1. amorphous SiO₂ with a methylated surface, used as a model of SiOCH, having 2.8 Si-CH₃ and 1.4 OH per square nanometer, tetraisopropoxohafnium adsorbed, surface cell area 1.45 nm²: rev-vdW-DF2//r2SCAN+rVV10 (remark: not checked against measurements; one patch of a glass that a learned potential made; the slab may have a lower form) molecular adsorption energy, E(surface + molecule) − E(surface) − E(molecule) -1.19 eV
2. clean (110) facet of W, dicarbonyl(methylcyclopentadienyl)(nitrosyl)molybdenum adsorbed on a full inhibitor layer of butanethiol (bound by BuSH → C4H9* + S* + ½ H2; 2.7 per nm²), less one molecule per cell,, surface cell area 1.48 nm²: r2SCAN+rVV10 (remark: not checked against measurements) molecular adsorption energy, E(surface + molecule) − E(surface) − E(molecule) -1.03 eV
3. a-Si₃N₄ slab terminated by NH₂ (4.3 nm⁻²) and NH (4.3 nm⁻²), methoxo(methyl)bis(methylcyclopentadienyl)hafnium adsorbed on a full inhibitor layer of acetic acid (bound by AcOH + NH2* → C2H3O2* + NH3; 4.3 per nm²), less one molecule per cell,, surface cell area 1.16 nm²: ωB97M-V//r2SCAN+rVV10 (remark: not checked against measurements; one patch of a glass that a learned potential made; the slab has a lower form) molecular adsorption energy, E(surface + molecule) − E(surface) − E(molecule) -1.22 eV
4. H-terminated Ru(0001) with one H atom in every fcc hollow, H2 adsorbed, surface cell area 1.01 nm²: RPBE//r2SCAN+rVV10 (remark: not checked against measurements) molecular adsorption energy, E(surface + molecule) − E(surface) − E(molecule) 0.02 eV